## monoclinic Nb₃AgO₈ [Cm], S-on-O substitution (site 7 of 8), doped with 12.5% sulfur
HSE06 results
calculated widest gap near the Fermi level: 2.773 eV
calculated gap between filled and empty levels: 2.773 eV